When As2AuP (I-42d, tetragonal) (start: HSE06) is calculated with G0W0 from HSE06 with spin-orbit coupling, the G₀W₀ margin of the topological class is 0.59 eV, the signed inversion gap at the G0W0 level (negative when bands are inverted) is -1.03 eV and the lasting inversion energy from one-shot GW is -0.59 eV.

We ran G0W0 from HSE06 with spin-orbit coupling on Ag2CdGeTe4 (I-42m) (start: HSE06) and found that its G₀W₀ margin of the topological class is 0.59 eV and its signed inversion gap at the G0W0 level (negative when bands are inverted) is 0.59 eV.

When CaSb4Te4 (P-3m1) (start: HSE06) is calculated with G0W0 from HSE06 with spin-orbit coupling, the G₀W₀ margin of the topological class is 0.32 eV and the signed inversion gap at the G0W0 level (negative when bands are inverted) is -0.34 eV.

When Se2Te (P-3m1, trigonal) (start: HSE06) is calculated with G0W0 from HSE06 with spin-orbit coupling, the G₀W₀ margin of the topological class is 0.18 eV and the signed inversion gap at the G0W0 level (negative when bands are inverted) is 0.18 eV.

We ran G0W0 from HSE06 with spin-orbit coupling on TaAs2 (C2/m) and found that its G₀W₀ margin of the topological class is 0.43 eV.

We ran G0W0 from HSE06 with spin-orbit coupling on indium monobismuthide (Pnnm, orthorhombic) (start: HSE06) and found that its G₀W₀ margin of the topological class is 0.44 eV, its signed inversion gap at the G0W0 level (negative when bands are inverted) is -0.44 eV and its lasting inversion energy from one-shot GW is -0.44 eV.

When BiCdLi (Pnma, orthorhombic) (start: r²SCAN) is calculated with G0W0's levels and their symmetry (from r²SCAN, with HSE06's spin-orbit coupling), the G₀W₀ margin of the topological class is 0.68 eV and the signed inversion gap at the G0W0 level (negative when bands are inverted) is -0.68 eV.

We ran G0W0's levels and their symmetry (from r²SCAN, with HSE06's spin-orbit coupling) on SSb2Te2 (R-3m, rhombohedral) (start: r²SCAN) and found that its G₀W₀ margin of the topological class is 0.01 eV and its signed inversion gap at the G0W0 level (negative when bands are inverted) is -0.01 eV.

We ran G0W0 from HSE06 with spin-orbit coupling on AuClTe2 (Cmcm, orthorhombic) (start: HSE06) and found that its G₀W₀ margin of the topological class is 0.15 eV, its signed inversion gap at the G0W0 level (negative when bands are inverted) is -0.15 eV and its lasting inversion energy from one-shot GW is -0.15 eV.

We ran G0W0 from HSE06 with spin-orbit coupling on tungsten silicide (Pnma, orthorhombic) (start: HSE06) and found that its G₀W₀ margin of the topological class is 0.33 eV.

When GeHfRu2 (Fm-3m, cubic) (start: r²SCAN) is calculated with G0W0's levels and their symmetry (from r²SCAN, with HSE06's spin-orbit coupling), the G₀W₀ margin of the topological class is 0.28 eV and the signed inversion gap at the G0W0 level (negative when bands are inverted) is 0.28 eV.

When AuSbSr (P6_3/mmc, hexagonal) (start: HSE06) is calculated with G0W0 from HSE06 with spin-orbit coupling, the G₀W₀ margin of the topological class is 0.72 eV, the signed inversion gap at the G0W0 level (negative when bands are inverted) is -0.72 eV and the lasting inversion energy from one-shot GW is -0.72 eV.

We ran G0W0 from HSE06 with spin-orbit coupling on As2CdPb2 (R-3m, rhombohedral) (start: HSE06) and found that its G₀W₀ margin of the topological class is 0.30 eV and its signed inversion gap at the G0W0 level (negative when bands are inverted) is -0.30 eV.

We ran G0W0 from HSE06 with spin-orbit coupling on Hg2SnSe2 (R-3m) (start: HSE06) and found that its G₀W₀ margin of the topological class is 0.54 eV.

We ran G0W0 from HSE06 with spin-orbit coupling on As2Sn2Sr (R-3m, rhombohedral) (start: HSE06) and found that its G₀W₀ margin of the topological class is 0.08 eV, its signed inversion gap at the G0W0 level (negative when bands are inverted) is 0.08 eV and its lasting inversion energy from one-shot GW is 0.08 eV.

When Be4Ge5Sb6Te (F-43m, cubic) (start: HSE06) is calculated with G0W0 from HSE06 with spin-orbit coupling, the G₀W₀ margin of the topological class is 0.39 eV and the signed inversion gap at the G0W0 level (negative when bands are inverted) is 0.39 eV.

We ran G0W0 from HSE06 with spin-orbit coupling on BiSb (C2/m) (start: HSE06) and found that its G₀W₀ margin of the topological class is 0.59 eV, its signed inversion gap at the G0W0 level (negative when bands are inverted) is -0.59 eV and its lasting inversion energy from one-shot GW is -0.59 eV.

We ran G0W0 from HSE06 with spin-orbit coupling on HgSn8 (R-3m) (start: HSE06) and found that its G₀W₀ margin of the topological class is 0.11 eV, its signed inversion gap at the G0W0 level (negative when bands are inverted) is -0.38 eV and its lasting inversion energy from one-shot GW is 0.00 eV.

When GeSn (Pmma, orthorhombic) (start: HSE06) is calculated with G0W0 from HSE06 with spin-orbit coupling, the G₀W₀ margin of the topological class is 0.28 eV, the signed inversion gap at the G0W0 level (negative when bands are inverted) is -0.80 eV and the lasting inversion energy from one-shot GW is -0.28 eV.

We ran G0W0 from HSE06 with spin-orbit coupling on PoSeTe (P-3m1, trigonal) (start: HSE06) and found that its G₀W₀ margin of the topological class is 0.25 eV and its signed inversion gap at the G0W0 level (negative when bands are inverted) is -0.27 eV.

We ran G0W0's levels and their symmetry (from r²SCAN, with HSE06's spin-orbit coupling) on GeInSb (Pnma, orthorhombic) (start: r²SCAN) and found that its G₀W₀ margin of the topological class is 0.49 eV and its signed inversion gap at the G0W0 level (negative when bands are inverted) is -0.60 eV.

We ran G0W0 from HSE06 with spin-orbit coupling on Sb2SiZn (R3m, rhombohedral) (start: HSE06) and found that its G₀W₀ margin of the topological class is 0.07 eV.

We ran G0W0 from HSE06 with spin-orbit coupling on As2Au2BaSr (Pmma, orthorhombic) (start: HSE06) and found that its G₀W₀ margin of the topological class is 0.70 eV, its signed inversion gap at the G0W0 level (negative when bands are inverted) is -0.79 eV and its lasting inversion energy from one-shot GW is -0.70 eV.

We ran G0W0 from HSE06 with spin-orbit coupling on NaSn (R-3m, rhombohedral) (start: HSE06) and found that its G₀W₀ margin of the topological class is 1.13 eV, its signed inversion gap at the G0W0 level (negative when bands are inverted) is -1.24 eV and its lasting inversion energy from one-shot GW is -1.13 eV.